First-principles data

compound; case; method; remark; result
α-cristobalite SiO2(101) with 4.9 single silanols per nm²; reaction O-H* + RuCpEt(CO)2 → O-Ru(C5H5)(CO)2* + C2H6 (first ligand exchange), 1.63 nm² cell; transition-state theory on rev-vdW-DF2//r²SCAN+rVV10; r2SCAN+rVV10 missed its lab check on barriers; "log10(k/s⁻¹) from the adsorbed state at 100 °C -2.1; log10(k/s⁻¹) from the adsorbed state at 200 °C 1.1; log10(k/s⁻¹) from the adsorbed state at 300 °C 3.1; log10(k/s⁻¹) from the adsorbed state at 400 °C 4.5"
hydrogen-passivated silicon (110) surface outside the reaction site; reaction Cl* + H* → HCl(g) (recombinative desorption) at two top atoms that surface each other across a trough (Si-Cl and Si-H), 1.25 nm² cell; transition-state theory on RPBE//r²SCAN+rVV10; "r2SCAN+rVV10 missed its lab check on barriers; the products lie above the transition state"; "lg(k/s⁻¹) at 400 °C -5.6; lg(k/s⁻¹) at 600 °C -1.1; lg(k/s⁻¹) at 800 °C 1.8; lg(k/s⁻¹) at 1000 °C 3.7"
hydroxylated (001) surface of monoclinic HfO2, bearing 7.6 bridging OH groups per square nanometre; reaction O-H* + ZnEt2 → O-ZnEt* + C2H6 (first ligand exchange), 1.06 nm² cell; transition-state theory on HSE06-D3(BJ)//r²SCAN+rVV10; r2SCAN+rVV10 missed its lab check on barriers; "log10(k/s⁻¹) from the adsorbed state at 100 °C 6.0; log10(k/s⁻¹) from the adsorbed state at 200 °C 7.3; log10(k/s⁻¹) from the adsorbed state at 300 °C 8.2; log10(k/s⁻¹) from the adsorbed state at 400 °C 8.9"
unrelaxed (coherent) Si0.5Ge0.5(001)-(2×1) layer with the in-plane lattice of Si, −2.0% strain, H-terminated surface; "reaction Si3H8(g) + H* → SiH3* + Si2H6(g) (exchange with a surface group; the molecule's Si atom gives one of its own H atoms to the leaving group, and takes the surface's) at a surface Si atom, 2.36 nm² cell"; transition-state theory on ωB97M-V//r²SCAN+rVV10; "not checked against measurements; a higher saddle may lie on the way; one random arrangement of the alloy"; "log10(k/s⁻¹) from the adsorbed state at 800 °C 3.5; log10(k/s⁻¹) from the adsorbed state at 1000 °C 5.0"
amorphous Si3N4 with 4.3 NH2 and 4.3 NH per nm²; etch step (*N)3Si(NH2) + HF(g) + H2O(g) → (*N)2SiF(NH2) + *NH + H2O(g) (HF breaking the Si-N back bond, with H2O as the proton's relay), at the Si that starts bonded to N at 1.73, N at 1.73, N at 1.79 and N at 1.79 Å, whose 1.79 Å bond breaks, 1.16 nm² cell; transition-state theory on HSE06-D3(BJ)//r²SCAN+rVV10; "r2SCAN+rVV10 missed its lab check on barriers; a higher saddle may lie on the way; a lower path may exist; its edge-sharing tetrahedra may be unusually reactive; one patch of a glass that a learned potential made; one site of one small amorphous model; the surface is metastable, as it has a lower form"; "log10(k/s⁻¹) for barrier crossing from the adsorbed state at 25 °C -10.5; log10(k/s⁻¹) for barrier crossing from the adsorbed state at 250 °C -0.3; log10(k/s⁻¹) for barrier crossing from the adsorbed state at 600 °C 5.2"
4H-SiC(0001), with one OH on each top Si atom; etch step (*C)3Si(OH) + HF(g) + HF(g) → (*C)3SiF + HF(g) + H2O(g) (HF replacing OH, with a second HF as the proton's relay), 0.98 nm² cell; transition-state theory on r²SCAN+rVV10; "this method missed its lab check on barriers; on the hexagonally stacked one of this polytype's two terraces"; "log10(k/s⁻¹) from the adsorbed state at 25 °C -20.2; log10(k/s⁻¹) from the adsorbed state at 250 °C -6.7; log10(k/s⁻¹) from the adsorbed state at 600 °C 0.4"
clean Si(001)-2×1, with its top layer of Sb; reaction Si (adatom) + Sb (top layer) → Si (top layer) + Sb (adatom) (an adatom's exchange into the top layer), 2.36 nm² cell; transition-state theory on RPBE//r²SCAN+rVV10; not checked against measurements; "lg(k/s⁻¹) at 400 °C 8.4; lg(k/s⁻¹) at 600 °C 9.4; lg(k/s⁻¹) at 800 °C 10.0; lg(k/s⁻¹) at 1000 °C 10.4"
Si(001)-(2×1) with all other surface sites capped by H; "reaction SiHCl3(g) → SiHCl2* + Cl* (dissociative adsorption; SiHCl2 goes to the Si atom and Cl to the Ga atom) at the two atoms of one dimer (bare Si and bare Ga), 2.36 nm² cell"; transition-state theory on HSE06-D3(BJ)//r²SCAN+rVV10 with a ωB97M-V cluster correction; r2SCAN+rVV10 missed its lab check on barriers; "log10(k/s⁻¹) from the adsorbed state at 800 °C 9.1; log10(k/s⁻¹) from the adsorbed state at 1000 °C 9.6"